Crystal; Case; Functional; ΔE vs. the undeformed cell [meV atom⁻¹]; Mean normal membrane stress (tension positive) [N/m]
ordered CrI₀.₅Br₂.₅; freestanding sheet, biaxial strain ε_∥ = -2%; PET-OMat-S (machine-learned potential); 4.586; -0.825